When a free-standing (-111) film of 6 cation layers cut from monoclinic (P21/c) HfO2 (bare, doped with 2 Lu for Hf and 1 O vacancy per 44 Å² cell, dopants in the second cation layer) is calculated with r2SCAN on r2SCAN+rVV10 geometries (remark: the same calculation in r2SCAN+rVV10 missed its lab check; includes a move of the O vacancy to the surface), the segregation energy from the film's middle (negative if favorable) is -0.493 eV per Lu.
When a free-standing (001) film of 6 cation layers cut from monoclinic (P21/c) Hf0.5Zr0.5O2 (Hf and Zr in alternate planes, 2×1 cell, bare, doped with 2 Lu for Hf and 1 O vacancy per 53 Å² cell, dopants in the second cation layer at the face with the lower vacuum level before doping) is calculated with PBEsol on r2SCAN+rVV10 geometries (remark: the same calculation in r2SCAN+rVV10 missed its lab check), the segregation energy from the film's middle (negative if favorable) is -0.131 eV per Lu.
We ran LDA on r2SCAN+rVV10 geometries on a free-standing (100) slab of polar orthorhombic (Pca21) ZrO₂ with 6 cation layers (polar axis c, 1×2 cell, bare, doped with 2 Lu for Zr and 1 O vacancy per 51 Å² cell, dopants in the second cation layer) (remark: the same calculation in r2SCAN+rVV10 missed its lab check; the doped film is only metastable; the doped film is only metastable with the dopants in the middle; includes a rearrangement of a face with the dopants in the middle) and found that its segregation energy from the film's middle (negative if favorable) is -0.122 eV per Lu.